| Compound | Space group | Theory | Energy of formation [eV/atom] |
|---|---|---|---|
| Ca<sub>2</sub>NBr | R3m | DFT-PBEsol | -1.53 |
| rhodium bismuth sulfide RhBiS | P2<sub>1</sub>3 | DFT-PBEsol | -0.47 |
| titanium vanadium indium carbide TiV<sub>3</sub>In<sub>2</sub>C<sub>2</sub> | P3m1 | DFT-PBEsol | -0.52 |
| SnGe13 | I-4m2 | DFT (r2SCAN) | 0.02 |
| CaYAgZn | F-43m | DFT-PBEsol | -0.29 |
| Zr-Pd-Zn compound Zr<sub>4</sub>PdZn | P4/mmm | r2SCAN+D3(BJ) | -0.37 |
| WAlSe2S2 | Cmmm | DFT (r2SCAN) | -0.56 |
| VMnAl | I4mm | hybrid DFT (HSE06) | 0.20 |